gaseous Ge(OH)(dmap), name: (1-dimethylamino-2-propoxo)(hydroxo)germanium by r2SCAN-D4//ωB97X-D3(BJ) (remark: not checked against measurements; the ion is at best metastable) => vertical detachment energy (VDE) of the structurally rearranged anion 0.84 eV
gaseous bis(cyclopentadienyl)osmium (OsCp2), C atom (bonded to H, 2 C and Os; one of 10 alike), in the isolated-molecule limit by r2SCAN ΔSCF on r2SCAN+rVV10 geometries (remark: its lab check passed, but lacked some of these elements) => EB(C 1s) (E_vac = 0, calibrated to one experimental line) 290.16 eV, C 1s chemical shift referenced to the carbon atom bonded to 4 H in the free CH4 molecule -0.68 eV, C 1s BE shift, initial-state part (reference: C bonded to 4 H in gas-phase CH4) 0.95 eV, electronic relaxation part of the carbon 1s XPS shift, referenced to C attached to 4 H in CH4 vapour -1.63 eV
unsupported 6-cation-layer HfO2 (100) slab cleaved from the centrosymmetric orthorhombic Pbcn phase, -1.5% biaxially strained bare slab, indexed to a 4.9 × 5.7 × 5.2 Å cell by one-shot HSE06 on r2SCAN+rVV10 orbitals and geometries (remark: not checked against measurements; the k-mesh can miss a band edge) => mean IE of the two faces 8.36 eV, electron affinity referenced to the mean vacuum level of the two surfaces 2.89 eV, calculated energy band gap (counting any surface states) 5.5 eV
amorphous oxide of Ga and Zn in the atomic ratio 1:5, Zn atom (neighbours O at 1.89, 1.97 and 2.01 Å; nearest metal Zn at 2.58 Å; 2.1 Å from the defect) at an O vacancy (charge +1; the missing O was bonded to 4 Zn; nearest metals Zn at 1.6 Å, Zn at 2.1 Å, Zn at 2.7 Å, Zn at 2.7 Å and Ga at 3.2 Å) by HSE06 on r2SCAN geometries (remark: not checked against measurements; a learned potential made the glass; the isotropic part lacks core polarization; this form is never the stable one in HSE06) => Fermi contact term a_iso for ⁶⁷Zn 258 MHz, principal value of A(⁶⁷Zn) with the smallest magnitude 245 MHz, principal value of A(⁶⁷Zn) with the second-largest magnitude 246 MHz, largest-magnitude principal component of the zinc-67 hyperfine interaction 282 MHz
Ru(cymene)(chd) adsorbed on Ru(10-11), chd: 1,3-cyclohexadiene, cymene: p-cymene by detailed balance with unit sticking on rev-vdW-DF2 (remark: this method missed its lab check on binding energies) => log10(kd/s⁻¹) for desorption at 200 °C -2.9, log10(kd/s⁻¹) for desorption at 300 °C 0.8, log10(kd/s⁻¹) for desorption at 400 °C 3.4
the Si adatom on Si-terminated FeB-type TiSi(100), ideal cut, lowest-energy termination by RPBE (remark: not checked against measurements; uses lower magnetic states in which it wasn't relaxed; this ideal face wouldn't be stable in equilibrium) => E_f,eff (300 °C, stoichiometric bulk reference) -0.13 eV
transfer of N(CH3)2 from adsorbed Ta(N(CH3)2) onto the Si-terminated TaSi2(10-12) surface leaving Ta as an adatom by r2SCAN+rVV10//rev-vdW-DF2 (remark: the same calculation in rev-vdW-DF2 missed its lab check; the surface itself rearranges) => transition-state energy relative to the adsorbed reactant 1.17 eV
orthorhombic Cu3Al in Pmmn, no. 59, Cl on the Cu site, 4e Cu sublattice, a axis shorter than b axis by RPBE + defect scattering theory (remark: not checked against measurements) => Δρ0,avg/c in the dilute limit 14.5 μΩ cm per at.%
5-fold site of α-AlF3(01-12), ligand transfer F* + SiCl4 → Cl* + SiFCl3, which hands Cl to a top Al atom (originally bonded to 5 F), 1.92 nm² surface cell by HSE06-D3(BJ)//r2SCAN+rVV10 (remark: r2SCAN+rVV10 missed its lab check on barriers; this method's largest rise lies between other states) => reaction barrier with respect to the adsorbed reactant 0.30 eV, transition state energy with respect to the separated reactants -0.34 eV, reverse barrier from the adsorbed products 0.12 eV
amorphous 2:2:1 indium-gallium-zinc oxide, In atom (bonded to 5 O; 3.32 Å from the defect) at interstitial H (charge -1; as H on metal; nearest metals Ga at 1.6 Å, In at 2.5 Å, Zn at 3.3 Å, Zn at 3.3 Å and In at 3.3 Å) by LAK on r2SCAN geometries (remark: such values missed their lab check, which had only other elements; a learned potential made the glass; usually not the lowest form at this charge) => C_Q (e²qQ/h) of ¹¹⁵In 97 MHz
gas-phase ion-pair dissociation e⁻ + CH3CF3 → CF3CH2⁺ (rearranged) + H⁻ + e⁻, parent molecule: 1,1,1-trifluoroethane by CCSD(T)//ωB97X-D3(BJ) (remark: not checked against measurements) => 0 K thermochemical limit for the reaction 12.81 eV
low-density a-InGaZnO4 (ρ = 4.75 g/cm³), Ga atom (bonded to 4 O at 1.81 to 1.92 Å), defect-free quenched configuration #8 by LAK on r2SCAN geometries (remark: such values missed their lab check; a learned potential made the glass) => nuclear quadrupole coupling constant C_Q of ⁷¹Ga -16.9 MHz
alpha-quartz SiO2 in P3221, As on Si's site next to Mg on Si's site, charge 0, spin 1/2, about C1 symmetry, nucleus: Si with 4 O at 1.61 to 1.63 Å, 3.77 Å from the atom with the most spin by DFT-HSE06 (remark: HSE06, which gave the structure, may spread the hole too far; the isotropic part lacks core polarization) => ²⁹Si Fermi contact term 15.1 MHz, anisotropic part b of the silicon-29 hyperfine interaction (where A∥ = a + 2b) -1.30 MHz
gaseous WCl5(OMe2)⁻, anion of: pentachloro(dimethyl ether)tungsten by ωB97M-V//ωB97X-D3(BJ) => lowest-energy spin multiplicity 3
Ga-doped wurtzite Al0.75Sc0.25N with Ga on 16.7% of cation sites, Al28Sc12Ga8N48 SQS (one configuration), (0001) film strained biaxially by -2%, homogeneous +P to -P or reverse switching through the layered hexagonal structure by DFT-PBEsol (remark: not checked against measurements) => barrier height for polarization switching 443.4 meV per formula unit, energy of the switched state referenced to the as-built state, dopants staying on the same sites 3.9 meV per formula unit
1L PtSe2 on 1L HfSe2 with parallel alignment and AbC-AbC stacking order, anion positions in capital letters, lowest plane first, strained to remove the lattice mismatch by r2SCAN+rVV10 (remark: not checked against measurements) => interlayer gap Δz between the interfacial atomic planes 3.037 Å, electrostatic potential of the top vacuum region relative to the bottom one -67.2 mV, interlayer C-mode frequency (rigid-layer approximation) 15.8 cm^-1, interlayer breathing mode frequency in the rigid-layer approximation 25.4 cm^-1, net number of electrons transferred per unit area from the lower layer to the upper layer 2.89 ×10¹² cm⁻²
a-SiO2/a-InGaZnO4 interface with a nearby oxygen vacancy, 2.2 Å into the amorphous InGaZnO4 from interface 1, total charge +2, reaction: H in the O vacancy + H on a nearby anion → the vacancy + H2 by DFT-HSE06 (remark: one path at one site in one model; not checked against measurements) => Ea (forward) 1.09 eV, reverse barrier 0.39 eV, EFS − EIS 0.71 eV
amorphous Ga-Zn oxide (Ga:Zn = 5:1), O atom (bonded to 1 Ga and 3 Zn; 2.79 Å from the defect) at interstitial H (charge -1; as H on metal; nearest metals Zn at 1.7 Å, Ga at 1.7 Å, Zn at 3.1 Å, Ga at 3.2 Å and Zn at 3.2 Å) by LAK on r2SCAN geometries (remark: such values missed their lab check; a learned potential made the glass; usually not the lowest form at this charge; includes a lasting rearrangement of the glass) => ¹⁷O quadrupolar coupling constant C_Q 3.90 MHz
bulk GaN (P63mc) in which silicon occupies 2.78% of the gallium positions (impurity density 1.2×10²¹ cm⁻³), regularly spaced neutral dopants, constrained to the pristine r2SCAN cell, no SO coupling by TASK on r2SCAN geometries (remark: not checked against measurements) => rms electron–defect scattering matrix element of the dopant multiplied by supercell volume Ω, for q = 0.61 Å⁻¹ at 1.21 eV from the conduction band edge 24 eV Å³
gaseous Sn(acac)2⁺, doublet, cation of: bis(acetylacetonato)tin by ωB97X-D3(BJ) => min. Sn-O distance (centre to ligand) 2.020 Å, maximum Sn–O distance (central atom to ligand) 2.090 Å, narrowest O–Sn–O angle 88 °, largest ∠O–Sn–O 174 °
CH3CH2C(O)CCCHCHC adsorbed on Mo(321) by r2SCAN+rVV10//rev-vdW-DF2 (remark: the same calculation in rev-vdW-DF2 missed its lab check) => E_f [CH4(g)/H2O(g)/H2(g) reference] 5.82 eV
gas-phase WH6 fragmenting into WH5 and atomic hydrogen by PBE0-D3(BJ)//ωB97X-D3(BJ) (remark: not checked against measurements) => energy required to break the bond at T = 0 K 2.67 eV
diamond cubic Si, Mn at an interstitial site, charge +1, spin 2, about C3v symmetry, nucleus: Si with 4 Si at 2.34 to 2.35 Å, 4.81 Å from the atom with the most spin, mean of 3 alike by DD-PBE0 on HSE06 geometries (remark: the isotropic part lacks core polarization) => ²⁹Si Fermi contact term -3.48 MHz, anisotropic part b of the silicon-29 hyperfine interaction (where A∥ = a + 2b) -0.83 MHz
reaction [WO2(OH)2(H2O)2] + C2H6O2 ⇌ [WO2(C2H5O2)(OH)(H2O)] + 2 H2O in aqueous solution, ligand, in any protonation state: ethylene glycol by ωB97M-V/C-PCM//B3LYP-D4 with no outer waters (remark: not checked against measurements, and ωB97M-V/SMD's mean absolute error on binding constants is 8.1 log units) => log Keq at 25 °C 3.7